Calculated properties

## AlPS4 (space group I222)
r2SCAN+D3(BJ) results
wavenumber of the lowest-lying optical phonon at the Brillouin zone centre (negative if imaginary): 75.03 1/cm

## InAlSb2 (space group P3m1), +0.75% uniaxial strain along [11-20]
DFT-PBEsol results
wavenumber of the lowest-lying optical phonon at the Brillouin zone centre (negative if imaginary): 35.27 1/cm

## rhombohedral ScGaO3 (space group R3c), at the lattice parameters of ScAlO3
DFT-PBEsol results
wavenumber of the lowest-lying optical phonon at the Brillouin zone centre (negative if imaginary): 203.0 1/cm
relative permittivity εr (electronic contribution, averaged over directions): 4.561
n∞ (orientational average): 2.136
birefringence (ne − no): -0.081

## orthorhombic InSbTe4 (space group Cmmm)
MACE-MPA-0 (machine-learned potential) results
wavenumber of the lowest-lying optical phonon at the Brillouin zone centre (negative if imaginary): -48.71 1/cm

## delta1-MoN, (10-10) plane strained biaxially by -3%, remaining dimensions unchanged
DFT-PBEsol results
wavenumber of the lowest-lying optical phonon at the Brillouin zone centre (negative if imaginary): 563.4 1/cm

## cubic Mg3PbF8 (space group Pm-3m)
DFT-PBE results
wavenumber of the lowest-lying optical phonon at the Brillouin zone centre (negative if imaginary): -197.9 1/cm
relative permittivity εr (electronic contribution, averaged over directions): 2.501
n∞ (orientational average): 1.581
birefringence (ne − no): 0.000

## B20 FeSi, +1.6% [111] uniaxial strain
SevenNet-0 (machine-learned potential) results
wavenumber of the lowest-lying optical phonon at the Brillouin zone centre (negative if imaginary): 113.2 1/cm

## Hf2MoTiO8 (space group Pm)
MACE-MPA-0 (machine-learned potential) results
remark: not the ground state
wavenumber of the lowest-lying optical phonon at the Brillouin zone centre (negative if imaginary): 28.19 1/cm